Within B3LYP-D4/C-PCM, the second activated complex formed as HF acts with H3O⁺ to break the Si–N bond of Si(NH2)3-N(CH3)SiH3 (a cluster mimicking SiCN) in aqueous solution (3 further explicit waters, etchant at 1 mol/L, its parts already together, associative path; at this point: Si-O forms) is found to have an interatomic distance r(Si-N) for the bond to the departing group of 1.747 Å, a magnitude of the imaginary vibrational frequency of 90 cm-1, a length of the partially formed Si-O bond of 2.529 Å and an angle θ between the incipient bond and the bond to the leaving group (LG) of 168 deg.

Within B3LYP-D4/C-PCM, the first intermediate in the aqueous cleavage of the Si-N bond of Si(CH2SiH3)(OH)2-NHSiH3 (a cluster model of SiCN) by F⁻ (3 further explicit waters, etchant at 1 mol/L, associative path; at this point: adduct) is found to have an interatomic distance r(Si-N) for the bond to the departing group of 1.760 Å, a new Si–F bond length of 1.801 Å and a new bond–leaving group bond angle of 86 deg.

the first intermediate in the aqueous cleavage of the Si-N bond of Si(NH2)3-NHBH2 (a cluster model of SiBN) by HF with H3O⁺ (3 further explicit waters, etchant at 1 mol/L, its parts already together, associative path; at this point: adduct) was studied in B3LYP-D4/C-PCM, where its interatomic distance r(Si-N) for the bond to the departing group equals 1.747 Å, its new Si–O bond length equals 1.900 Å and its new bond–leaving group bond angle equals 90 deg.

Within B3LYP-D4/C-PCM, the first intermediate in the aqueous cleavage of the Si-N bond of Si(NH2)2F-NHSiH3 (a cluster model of silicon nitride) by water (1 further explicit water, in pure water, associative path; at this point: adduct) is found to have an interatomic distance r(Si-N) for the bond to the departing group of 1.735 Å, a new Si–O bond length of 1.682 Å and a new bond–leaving group bond angle of 119 deg.

Within B3LYP-D4/C-PCM, the third intermediate in the aqueous cleavage of the Si-N bond of Si(NH2)2F-NHSiH3 (a cluster model of silicon nitride) by NH2O⁻ (3 further explicit waters, etchant at 1 mol/L, associative path; at this point: adduct) is found to have an interatomic distance r(Si-N) for the bond to the departing group of 1.812 Å.

transition state 2 of the aqueous-phase Si(OH)3-NHCH3 + HF reaction (Si–N scission, cluster model of SiCN) (3 further explicit waters, etchant at 1 mol/L, associative path; at this point: Si-N breaks) was studied in B3LYP-D4/C-PCM, where its interatomic distance r(Si-N) for the bond to the departing group equals 2.821 Å and its magnitude of the imaginary vibrational frequency equals 90 cm-1.

Within B3LYP-D4/C-PCM, IM2 along the aqueous-phase pathway for Si–N bond breaking by the HF2⁻ anion in the Si(NH2)3-NHSi(NH2)3 cluster model of silicon nitride (3 further explicit waters, etchant at 1 mol/L, associative path; at this point: adduct) is found to have an interatomic distance r(Si-N) for the bond to the departing group of 1.850 Å, a new Si–F bond length of 1.708 Å and a new bond–leaving group bond angle of 91 deg.

Within B3LYP-D4/C-PCM, the sixth transition state in the aqueous cleavage of the Si-N bond of Si(NH2)F2-N(SiH3)2 (a cluster model of silicon nitride) by water (helped by H3PO4) (3 further explicit waters, etchant at 1 mol/L, associative path; at this point: Si-N breaks) is found to have an interatomic distance r(Si-N) for the bond to the departing group of 2.708 Å and a magnitude of the imaginary vibrational frequency of 86 cm-1.

the fourth transition state in the aqueous cleavage of the Si-N bond of Si(NH2)3-NHSiH3 (a cluster model of silicon nitride) by water (helped by H3PO4) (3 further explicit waters, etchant at 1 mol/L, associative path; at this point: H transfer) was studied in B3LYP-D4/C-PCM, where its interatomic distance r(Si-N) for the bond to the departing group equals 1.804 Å and its magnitude of the imaginary vibrational frequency equals 982 cm-1.

Within PBE0-D3(BJ), gaseous Si(NCO)(OMe)3 is found to have a coordination bond length Si-N, central atom to ligand of 1.714 Å, a coordination bond length Si-O, central atom to ligand of 1.615 Å, an IAO partial charge of the central Si atom of 1.80 e and a Bader charge of the central Si atom of 3.27 e.

the gas-phase reaction Si(CH3)2(N(CH3)2)2 + cyclo[OSiH2OSiH2OSiH2] → Si(CH3)2(N(CH3)2)(OSiH2OSiH2OSiH2N(CH3)2) (second reactant: a molecular model of a siloxane ring of three Si; surface modeled: silica) was studied in ωB97X-D3(BJ), where its Si–N interatomic distance for the bond that reacts in the first reactant equals 1.73 Å, its Mayer bond order of the reacting Si-N bond in the first reactant equals 1.09, its Hirshfeld stockholder charge of the first reactant's silicon atom equals 0.43 e, its Si–O interatomic distance for the bond undergoing reaction in the second reactant equals 1.64 Å, its Mayer bond index for the Si-O bond that reacts in the second reactant equals 1.11 and its Hirshfeld partial charge on Si at the reaction site of the second reactant equals 0.51 e.

the second intermediate in the aqueous cleavage of the Si-N bond of Si(NH2)(OH)2-NHSiH3 (a cluster model of silicon nitride) by F⁻ (3 further explicit waters, etchant at 1 mol/L, associative path; at this point: adduct) was studied in B3LYP-D4/C-PCM, where its interatomic distance r(Si-N) for the bond to the departing group equals 2.084 Å, its new Si–F bond length equals 1.705 Å and its new bond–leaving group bond angle equals 176 deg.

the second transition state in the aqueous cleavage of the Si-N bond of Si(NHSiH3)2F-NHSiH3 (a cluster model of silicon nitride) by two HF (3 further explicit waters, etchant at 1 mol/L, its parts already together, associative path; at this point: Si-N breaks) was studied in B3LYP-D4/C-PCM, where its interatomic distance r(Si-N) for the bond to the departing group equals 2.617 Å and its magnitude of the imaginary vibrational frequency equals 86 cm-1.

Within B3LYP-D4/C-PCM, the fifth transition state in the aqueous cleavage of the Si-N bond of Si(NH2)2F-NHSiH3 (a cluster model of silicon nitride) by HF (4 further explicit waters, etchant at 1 mol/L, associative path; at this point: H transfer) (remark: a structure keeps a stray imaginary mode; the vibrations don't confirm a saddle) is found to have an interatomic distance r(Si-N) for the bond to the departing group of 2.005 Å and a magnitude of the imaginary vibrational frequency of 14 cm-1.

Within B3LYP-D4/C-PCM, the first transition state in the aqueous cleavage of the Si-N bond of Si(NHSiH3)2F-NHSiH3 (a cluster model of silicon nitride) by NH2OH (by its O) (3 further explicit waters, etchant at 1 mol/L, associative path; at this point: Si-O forms) is found to have an interatomic distance r(Si-N) for the bond to the departing group of 1.709 Å, a magnitude of the imaginary vibrational frequency of 61 cm-1, a length of the partially formed Si-O bond of 2.618 Å and an angle θ between the incipient bond and the bond to the leaving group (LG) of 78 deg.

the third intermediate in the aqueous cleavage of the Si-N bond of Si(OH)2-NH in the ring Si(OH)2NH(SiH2NH)3 (a cluster model of silicon nitride) by HF2⁻ (3 further explicit waters, etchant at 1 mol/L, associative path; at this point: adduct) was studied in B3LYP-D4/C-PCM, where its interatomic distance r(Si-N) for the bond to the departing group equals 2.010 Å, its new Si–F bond length equals 1.735 Å and its new bond–leaving group bond angle equals 176 deg.

Within B3LYP-D4/C-PCM, the second transition state in the aqueous cleavage of the Si-N bond of Si(OPO(OH)2)(OH)2-NHSiH3 (a cluster model of nitride in phosphoric acid) by water (helped by H3PO4) (3 further explicit waters, etchant at 1 mol/L, associative path; at this point: H transfer) is found to have an interatomic distance r(Si-N) for the bond to the departing group of 1.983 Å and a magnitude of the imaginary vibrational frequency of 524 cm-1.

Within B3LYP-D4/C-PCM, TS3 (Si–N bond cleavage, Si nitride model cluster Si(NH2)3-NHSiH3, aqueous NH2O⁻ etchant) (3 further explicit waters, etchant at 1 mol/L, associative path; at this point: Si-N breaks) is found to have an interatomic distance r(Si-N) for the bond to the departing group of 2.520 Å and a magnitude of the imaginary vibrational frequency of 110 cm-1.

Within B3LYP-D4/C-PCM, the sixth intermediate in the aqueous cleavage of the Si-N bond of Si(NH2)3-N(CH3)SiH3 (a cluster model of SiCN) by water (helped by H3PO4) (3 further explicit waters, etchant at 1 mol/L, associative path; at this point: adduct) is found to have an interatomic distance r(Si-N) for the bond to the departing group of 1.717 Å, a new Si–O bond length of 1.647 Å and a new bond–leaving group bond angle of 126 deg.

the third intermediate in the aqueous cleavage of the Si-N bond of Si(NHSiH3)F2-NHSiH3 (a cluster model of silicon nitride) by HF2⁻ (3 further explicit waters, etchant at 1 mol/L, associative path; at this point: adduct) was studied in B3LYP-D4/C-PCM, where its interatomic distance r(Si-N) for the bond to the departing group equals 1.798 Å.

the second transition state in the aqueous cleavage of the Si-N bond of Si(NHSiH3)2F-NHSiH3 (a cluster model of silicon nitride) by water (helped by H2PO4⁻) (3 further explicit waters, etchant at 1 mol/L, associative path; at this point: H transfer) was studied in B3LYP-D4/C-PCM, where its interatomic distance r(Si-N) for the bond to the departing group equals 1.770 Å and its magnitude of the imaginary vibrational frequency equals 127 cm-1.